Calculated properties

Crystal	Space group	Functional	Remark	Highest phonon wavenumber at q = 0 (without LO–TO splitting) [cm⁻¹]
AlYInN$_3$	P2$_1$	PET-OMat-S+D3(BJ) (machine-learned potential)	without LO-TO splitting	705